Simulation summary

With r2SCAN+rVV10, we obtain for the reaction GeH2(g) → GeH2* (addition to dangling bonds; the Ge atom bridges the two sites) at the two atoms of one dimer (bare Si and bare Si) on clean Si(001)-2×1 (2.36 nm² cell) (remark: this method missed its lab check on barriers; no saddle was found) an activation barrier from the start of the path of 0.00 eV.